* rutile GeO2, Ag(Ge) center, net magnetization 2 μB (q = -1), 1 μB (q = -2): HSE E(-1/-2) - E_VBM 3.05 eV, E_CBM - E(-1/-2) 0.73 eV